Simulation summary

## TiB2 (P6/mmm), Re migration by the vacancy mechanism, on Ti's site, paired with a vacancy of Ti
PBEsol on r²SCAN geometries results
remark: not checked against measurements; may not be converged with the cell's size
binding energy of the solute–vacancy pair (positive values mean binding): 0.81 eV